First-principles data

CsMnI3 (Pm-3m, No. 221)
functional: PBEsol+DMFT
largest paramagnetic-state d-shell local moment at long times: 4.862 Bohr magnetons
maximum equal-time d-shell moment: 4.876 Bohr magnetons